## SiF₃CH₃(ads) → CH₃(ads) + SiF₃(ads) on mixed-terminated (Co/Si) CoSi₂(110)
rev-vdW-DF2 results
remark: DFT didn't follow the whole path
C-Si bond length in the transition state (breaking bond): 1.96 angstrom
ν‡ (magnitude of the imaginary frequency, fixed slab): 108 1/cm
net atomic Bader charges summed over the adsorbate in the transition state: -0.27 e
ZPE difference between transition state and initial state: -0.03 eV